DFT results

AuGaAl (F-43m, #216), biaxially strained by +3% in the (001) plane; WC; average DOS within approximately ±0.2 eV of the Fermi level 0.311 states/eV per atom; average Fermi velocity 10.63 10⁵ m/s; ΔE vs. the undeformed cell 9.799 meV atom⁻¹; mean in-plane stress σ_∥ (positive = tensile) 2.710 GPa
CrVO4 (Cmmm); PBEsol; average DOS within approximately ±0.2 eV of the Fermi level 0.351 states/eV per atom; spin polarization around the Fermi energy 92.18 %; largest local spin magnetic moment μ_spin 2.247 μ_B; vs experiment: CrVO4 (CrVO4 type, Cmcm): ordered moment 2.1 μB (for Cr, neutron diffraction)
Hf2VPtSi4 (Pm), +2% uniaxial strain along [100], other dimensions held; SCAN; average DOS within approximately ±0.2 eV of the Fermi level 0.496 states/eV per atom
B2 MgLu; PBE; average DOS within approximately ±0.2 eV of the Fermi level 1.032 states/eV per atom; average Fermi velocity 4.156 10⁵ m/s